Crystal & Case & Functional & Remark & ¹⁷O quadrupolar coupling constant C_Q [MHz] \\
\hline
amorphous InGaZnO4 of low density (5.53 g/cm³) & O atom (bonded to 1 In, 2 Ga and 1 Zn at 1.94 to 2.23 Å), defect-free, quenched sample 2 & HSE06 on r²SCAN geometries & such values missed their lab check; a learned potential made the glass & -3.27 \\